Within r²SCAN+rVV10, SiO$_2$-Al$_2$O$_3$-GeO$_2$ glass (molar ratio 62.8:16.3:20.9) (remark: a learned potential made the glass; this method failed its lab check; its conductivities tend to be low) is found to have an Allen–Feldman thermal conductivity κ$_{AF}$ at T = 600 K of 0.990 W/mK. SiO$_2$-La$_2$O$_3$-ZrO$_2$ glass (molar ratio 59.4:14.3:26.3) was studied in r²SCAN+rVV10 (remark: a learned potential made the glass; this method failed its lab check; its conductivities tend to be low), where its Allen–Feldman thermal conductivity κ$_{AF}$ at T = 600 K equals 0.794 W/mK. Within r²SCAN+rVV10, amorphous B68H27N5 at 1.439 g/cm³ (remark: a learned potential made the glass; this method failed its lab check; its conductivities tend to be low) is found to have an Allen–Feldman thermal conductivity κ$_{AF}$ at T = 100 K of 0.222 W/mK, an Allen–Feldman thermal conductivity κ$_{AF}$ at T = 150 K of 0.328 W/mK, an Allen–Feldman thermal conductivity κ$_{AF}$ at T = 200 K of 0.421 W/mK, an Allen–Feldman thermal conductivity κ$_{AF}$ at T = 250 K of 0.499 W/mK, an Allen–Feldman thermal conductivity κ$_{AF}$ at T = 400 K of 0.651 W/mK and an Allen–Feldman thermal conductivity κ$_{AF}$ at T = 500 K of 0.706 W/mK. Within r²SCAN+rVV10, Si$_{0.75}$Zr$_{0.25}$ON$_{0.67}$ glass (remark: a learned potential made the glass; this method failed its lab check; its conductivities tend to be low) is found to have an Allen–Feldman thermal conductivity κ$_{AF}$ at T = 100 K of 0.411 W/mK, an Allen–Feldman thermal conductivity κ$_{AF}$ at T = 150 K of 0.590 W/mK, an Allen–Feldman thermal conductivity κ$_{AF}$ at T = 200 K of 0.720 W/mK, an Allen–Feldman thermal conductivity κ$_{AF}$ at T = 250 K of 0.818 W/mK, an Allen–Feldman thermal conductivity κ$_{AF}$ at T = 400 K of 0.995 W/mK and an Allen–Feldman thermal conductivity κ$_{AF}$ at T = 500 K of 1.06 W/mK. Within r²SCAN+rVV10, amorphous Zr51Ti39Hf10 oxide (remark: a learned potential made the glass; this method failed its lab check; its conductivities tend to be low) is found to have an Allen–Feldman thermal conductivity κ$_{AF}$ at T = 100 K of 0.466 W/mK, an Allen–Feldman thermal conductivity κ$_{AF}$ at T = 150 K of 0.681 W/mK, an Allen–Feldman thermal conductivity κ$_{AF}$ at T = 200 K of 0.839 W/mK, an Allen–Feldman thermal conductivity κ$_{AF}$ at T = 250 K of 0.952 W/mK, an Allen–Feldman thermal conductivity κ$_{AF}$ at T = 400 K of 1.13 W/mK and an Allen–Feldman thermal conductivity κ$_{AF}$ at T = 500 K of 1.19 W/mK. SnO$_2$-In$_2$O$_3$-ZnO-Al$_2$O$_3$ glass (molar ratio 48.4:13.7:27.3:10.6) was studied in r²SCAN+rVV10 (remark: a learned potential made the glass; this method failed its lab check; its conductivities tend to be low), where its Allen–Feldman thermal conductivity κ$_{AF}$ at T = 600 K equals 0.889 W/mK. amorphous Hf78Y22 oxynitride with 33% N was studied in r²SCAN+rVV10 (remark: a learned potential made the glass; this method failed its lab check; its conductivities tend to be low), where its Allen–Feldman thermal conductivity κ$_{AF}$ at T = 100 K equals 0.414 W/mK, its Allen–Feldman thermal conductivity κ$_{AF}$ at T = 150 K equals 0.559 W/mK, its Allen–Feldman thermal conductivity κ$_{AF}$ at T = 200 K equals 0.669 W/mK, its Allen–Feldman thermal conductivity κ$_{AF}$ at T = 250 K equals 0.748 W/mK, its Allen–Feldman thermal conductivity κ$_{AF}$ at T = 400 K equals 0.875 W/mK and its Allen–Feldman thermal conductivity κ$_{AF}$ at T = 500 K equals 0.915 W/mK. Within r²SCAN+rVV10, amorphous Zr62Ba38 oxide (remark: a learned potential made the glass; this method failed its lab check; its conductivities tend to be low) is found to have an Allen–Feldman thermal conductivity κ$_{AF}$ at T = 100 K of 0.344 W/mK, an Allen–Feldman thermal conductivity κ$_{AF}$ at T = 150 K of 0.456 W/mK, an Allen–Feldman thermal conductivity κ$_{AF}$ at T = 200 K of 0.535 W/mK, an Allen–Feldman thermal conductivity κ$_{AF}$ at T = 250 K of 0.589 W/mK, an Allen–Feldman thermal conductivity κ$_{AF}$ at T = 400 K of 0.672 W/mK and an Allen–Feldman thermal conductivity κ$_{AF}$ at T = 500 K of 0.696 W/mK.